Q: What does PET-OMat-S (machine-learned potential) give for Ni₂MnFe₄ (R-3m, no. 166)?
A: The average volume per atom is 11.4 Å3/atom.

Q: What does DFT-PBE give for YScO3 (P2/m) (-1% biaxial strain in the (001) plane)?
A: The average volume per atom is 12.5 Å3/atom.

Task: estimate the DFT-r2SCAN result for shandite (Pb₂Ni₃S₂).
Answer: formation enthalpy -0.39 eV per atom

Task: estimate the DFT-PBE result for Al₂CuNi₂ (I4/mmm, no. 139).
Answer: calculated bandgap 0.00 eV

Q: What does DFT (LDA) give for LaTiO2Se (P4/mmm) (on the lattice of LaTiO2S)?
A: The mean density of states in a window of roughly ±0.2 eV centred on EF is 0.374 states/eV per atom.

Q: What does DFT-PBE give for ZrPbO₃ (Pm-3m, no. 221) (with the lattice vectors of PbTiO₃) (remark: without LO-TO splitting)?
A: The top zone-centre optical mode is 756 cm^-1.

Q: What does HSE06@PBE give for PbLi₂GeS₄ (I-4, no. 82)?
A: The calculated minimum vertical band gap is 2.527 eV.

Task: estimate the rigid-ion Morse (force field) result for ZnMgO₂ (P3m1, no. 156) (at p = 16 GPa).
Answer: average volume per atom 10.1 Å3/atom

Q: What does PBE+D3(BJ) give for WMo3S8 (Cm)?
A: The ε(0) is 12.9.

Task: estimate the LAK result for Ta3VC4 (Cmmm).
Answer: mean density of states in a window of roughly ±0.4 eV centred on EF 0.359 states/eV per atom

Task: estimate the r2SCAN+D3(BJ)-ATM result for ScIn₅N₆ (P31m, no. 157).
Answer: lowest ω_opt(Γ) (< 0 if imaginary) 92.85 cm^-1

Q: What does DFT-r2SCAN give for NiPtSi₂ (Pm, no. 6) (remark: doubtful: it includes the strain energy of another functional's geometry)?
A: The formation enthalpy is -0.58 eV per atom.